- ordered Hf₂CSi₀.₅Ge₀.₅ (11-20) (space group P-6m2, #187), 4.9-Å-thick slab: DFT (PBEsol) surface energy 2.49 J/m²